G₀W₀@r2SCAN predicts that RuPSe (P21/c, monoclinic) has a lowest direct Eg^QP (G0W0 from r2SCAN) of 1.24 eV and a smallest vertical gap minus band gap by single-shot GW on r2SCAN orbitals of 0.58 eV.
r²SCAN gives Lu6NiTl2 (Immm, orthorhombic) a magnetic moment of 0.0 Bohr magnetons per atom.